Task: estimate the HSE result for Hf-site Y in hafnium oxide (HfO$_2$) (Pca2$_1$).
Answer: transition level above valence band (+1/-1) 0.72 eV and transition level below conduction band (+1/-1) 5.37 eV

Task: estimate the r²SCAN+rVV10 with HSE06 band edges result for Er on In's site in BiIn3S4 (Cc) (site 4a at 0.28 0.08 0.63, in the growth that favours it most) (remark: further charges may be stable).
Answer: formation energy with Fermi level at valence band top (charge 0) 0.55 eV

Q: What does r²SCAN+rVV10 give for Nb$_2$AuS$_6$ (C2/m)?
A: The nearest neighbours (Au–S) is 2.39 Å and the nearest neighbours (Nb–S) is 2.49 Å.

Q: What does PBE0 give for Zr-site Sc neighboring Zr-site Al in m-zirconia (remark: the host may rearrange around Al_Zr–Sc_Zr(0))?
A: The transition level above valence band (0/-2) is 1.73 eV.

Task: estimate the r²SCAN result for a neutral Ba vacancy in Ba3Sn2O7 (I4/mmm) (site 4e at 0 0 0.19, Ba-rich).
Answer: defect formation energy 9.25 eV

Task: estimate the r²SCAN with HSE06 band edges result for K-site Ba in KLYF (KLiYF$_5$) (P2$_1$/c).
Answer: emission width at 300 K (hole capture at charge 0) 0.79 eV

Task: estimate the r²SCAN result for the (001) face of Y$_4$BaS$_6$ (Cmcm) (terminated by half a layer of BaS, with S beneath).
Answer: surface energy 0.69 J/m2

Task: estimate the r²SCAN result for the (121) face of PtNi$_4$ (I4/m) (PtNi4-terminated, with PtNi4 beneath).
Answer: moment within spheres of topmost atoms (Ni) 0.92 μB and moment within spheres of topmost atoms (Pt) 0.34 μB